When CrSi2 in Fm-3m is calculated with MACE-MPA-0 (machine-learned potential), the energy relative to the P6422 phase is 468.1 meV per atom.